rock-salt zirconium nitride, +4.5% shear strain between [001] and [110] by optPBE-vdW (remark: doubtful) -> energy relative to the unstrained cell 7.837 meV/atom
anatase titanium dioxide (I41/amd), +0.8% uniaxial strain along [001] by DFT-PBEsol -> energy relative to the unstrained cell 0.237 meV/atom, uniaxial stress, positive in tension 0.839 GPa
L12 TiCo3 (Pm-3m), +0.75% biaxial strain in the (001) plane by MACE-MPA-0 (machine-learned potential) -> energy relative to the unstrained cell 0.541 meV/atom, mean in-plane stress, positive in tension 0.941 GPa
2H-tungsten diselenide (P63/mmc), +1% uniaxial strain along [11-20], other dimensions held by rev-vdW-DF2 -> energy relative to the unstrained cell 0.905 meV/atom, uniaxial stress, positive in tension 1.840 GPa
thortveitite-type In2Ge2O7 (C2/m), +2.4% shear strain between [100] and [010] by DFT-r2SCAN -> energy relative to the unstrained cell 1.179 meV/atom, shear stress 1.213 GPa
hexagonal magnesium boron nitride, +1.5% biaxial strain in the (0001) plane, other dimensions held by MS1 -> energy relative to the unstrained cell 3.673 meV/atom, mean in-plane stress, positive in tension 3.502 GPa
wolframite-type gallium tantalate (P2/c), +0.5% uniaxial strain along [100] by MACE-MPA-0 (machine-learned potential) -> energy relative to the unstrained cell 0.170 meV/atom, uniaxial stress, positive in tension 0.989 GPa
orthorhombic lanthanum scandate (Pnma), +0.8% biaxial strain in the (001) plane by SevenNet-0 (machine-learned potential) -> energy relative to the unstrained cell 1.286 meV/atom, mean in-plane stress, positive in tension 1.878 GPa